Calculated properties

r²SCAN run on tetragonal CoNiAl2(102) surface (space group #123), top layer CoNiAl2, then CoNiAl2 finished: half the trace of the surface stress tensor (tensile positive) = 2.9 N/m
r²SCAN run on tetragonal MnCo2Al3(103) surface (space group #123), top layer MnCo2Al3, then MnCo2Al3 finished: half the trace of the surface stress tensor (tensile positive) = 1.3 N/m
r²SCAN run on tetragonal Ba3Fe2O5Te(001) surface (space group #123), top layer a half-occupied layer of Te, then Ba finished: half the trace of the surface stress tensor (tensile positive) = 0.0 N/m
r²SCAN run on monoclinic Cs2PaF7(001) surface (space group #15), top layer F, then F and Cs finished: half the trace of the surface stress tensor (tensile positive) = 0.4 N/m
r²SCAN run on alpha-molybdenum diboride(10-10) surface, top layer a half-occupied layer of Mo, then B finished: half the trace of the surface stress tensor (tensile positive) = 3.6 N/m
r²SCAN run on orthorhombic Th3In5(111) surface (space group #63), top layer In, then In and Th finished: half the trace of the surface stress tensor (tensile positive) = 1.3 N/m
r²SCAN run on pyrite-type RhSe2 (space group Pa-3), (110) surface, ending in half a plane of Se over RhSe and Se finished: half the trace of the surface stress tensor (tensile positive) = 1.5 N/m
r²SCAN run on CrP2 (space group C2/m), (20-1) surface, ending in P over P and Cr finished: half the trace of the surface stress tensor (tensile positive) = 2.2 N/m
r2SCAN+rVV10 run on orthorhombic Ba2YGaTe5(100) surface (space group #36), top layer a half-occupied layer of Ba2YGaTe5, then Ba2YGaTe5 finished: half the trace of the surface stress tensor (tensile positive) = 0.2 N/m
r2SCAN+U run on monoclinic La2NiScO6(010) surface (space group #14), top layer O, then O and La2NiScO2 finished: half the trace of the surface stress tensor (tensile positive) = 2.6 N/m
r²SCAN run on ramsdellite-type titanium(IV) oxide(100) surface, top layer O, then Ti finished: half the trace of the surface stress tensor (tensile positive) = 0.7 N/m
r²SCAN run on orthorhombic Sc4TeS2(130) surface (space group #63), top layer Te, then Sc finished: half the trace of the surface stress tensor (tensile positive) = 1.6 N/m
r²SCAN run on orthorhombic V3GeN(130) surface (space group #63), top layer Ge, then 3 V finished: half the trace of the surface stress tensor (tensile positive) = 3.0 N/m
r²SCAN run on hexagonal ErCuIn(10-10) surface (space group #189), top layer a half-occupied layer of ErCuIn, then In finished: half the trace of the surface stress tensor (tensile positive) = 0.8 N/m
r²SCAN run on cubic Nb3Al2C(100) surface (space group #213), top layer a half-occupied layer of NbC, then Al finished: half the trace of the surface stress tensor (tensile positive) = 1.7 N/m
r²SCAN run on Zr5N2 (space group C2/c), (100) surface, ending in Zr over N finished: half the trace of the surface stress tensor (tensile positive) = 1.6 N/m